Q: What does rev-vdW-DF2 give for the surface reaction Si3H8(ads) → SiH3SiHSiH3(ads) + H(ads) on Ni/Si-terminated NiSi(111) initially covered with CO at 8.6 per nm² (surface cell area 1.16 nm²) (remark: this method missed its lab check on clean surfaces' barriers; the surface itself rearranges; the layer rearranges into a higher form than its reference, and a lower one may exist; the barrier may be too high, as the path starts above the reactants' lowest state)?
A: The reverse reaction barrier with respect to separately adsorbed products is 1.46 eV.